formula  symmetry  case  method  activation energy for Li vacancy hopping (machine-learned force field) [eV]  MLIP migration energy for three-dimensional vacancy-mediated Li diffusion [eV]
orthorhombic AgF6LiZn2  #71  ion: Li, by: vacancy  the learned potential PET-MAD (on structures that it relaxed and DFT didn't)  0.33  1.66